First-principles data

crystal  case  method  remark  bare-substrate work function [eV]
Cu(111) (clean surface)  ordered monolayer of the thiol C10H5F17S (R-SH → RS* + ½ H2, R = 1H,1H,2H,2H-perfluorodecyl), coverage 3.04 molecules nm⁻², 1 per surface cell  rev-vdW-DF2  not checked against measurements  5.06